{"compound": "Ru(0001) surface with a monolayer of hydrogen adsorbed at fcc hollow sites", "system": "surface Ru atom (bonded to 2 H and 9 Ru; level with the adsorbate-free surface's top heavy atom; one of 3 alike) beside reacted Ta(NtBu)(NEt2)3 (turned into C16H40N4Ta (with H from the slab, with no bond to the surface)), coverage 0.63 per nm²", "method": "r2SCAN ΔSCF on r2SCAN+rVV10 geometries", "remark": "its lab check passed, but had no case like this; other products may be lower", "Ru 3d5/2 binding energy (referenced to the Fermi level, calibrated to one measured line) [eV]": 279.71, "binding energy offset of the ruthenium 3d5/2 photoemission peak from the substrate's own peak [eV]": -0.28, "initial-state term of ΔEB(Ru 3d5/2) relative to the substrate line [eV]": -0.20, "final-state (screening) contribution to the Ru 3d5/2 binding energy shift from the substrate line [eV]": -0.08}